Computed values

Calculations on SrGeN2 [I-42d] with r2SCAN + SOC yield an energy separation of the spin-split valence bands of 0.00 meV and a spin splitting of the conduction band of 0.00 meV.
With r2SCAN + SOC, we obtain for TeS7Br2 [Pnma] an energy separation of the spin-split valence bands of 0.00 meV, a valence-band spin-splitting coefficient α of 0.00 eV Å, a spin splitting of the conduction band of 0.00 meV and a spin-splitting parameter α of the conduction band of 0.00 eV Å.